DFT results

compound	space group	system	method	result
PtNi₇	P-6m2	-	LDA	N(E) within ~0.2 eV of E_F 1.861 states/eV per atom; spin polarisation near the Fermi level -76.81 %; VRH shear modulus G 88.31 GPa; Young's modulus (Voigt–Reuss–Hill average) 237.7 GPa; elastic modulus C11 402.6 GPa; elastic modulus C12 195.9 GPa
Ca₂SmIr	Cmcm	-	HSE03	net magnetization 1.56 μB per atom
FeZn₂	I4/mmm	uud state	LDA	N(E) within ~0.4 eV of E_F 0.739 states/eV per atom; spin polarisation near the Fermi level -11.56 %; maximum spin magnetic moment on a single atom 2.237 Bohr magnetons; energy difference E − E(ferromagnetic start) 177.8 meV per Fe atom
La3Cu2Cd4	C2/m	-	HSE12	N(E) within ~0.2 eV of E_F 0.591 states/eV per atom
NiCo₂HfO₆	R3	+2.4% biaxial strain parallel to (0001)	AM05	net magnetization 0.20 μB per atom
AgAl₄	R-3m	uniaxial strain ε = -3.6% along [1-100]	HISS	V/N 16.1 Å^3/atom
LiCdPS₄	I-4	-	SevenNet-0 (machine-learned potential)	E_form -0.63 eV per atom
Zr2HfTaC2N2	C2/m	-	r2SCAN	N(E) within ~0.4 eV of E_F 0.282 states/eV per atom
MnPd₄Cu₃Ni	Fmm2	-	HSE06	calculated energy band gap 0.00 eV
FeBi₆O₁₂	R-3	-	PBEsol	V/N 14.2 Å^3/atom
Cr3Te2Se2	C2/m	-	PET-OMat-S (machine-learned potential)	compression modulus 44 GPa
Hf₂Zr₂S₅Se₃	Pm	-	HSE06+D3	calculated lowest direct band-gap energy E_dir 1.289 eV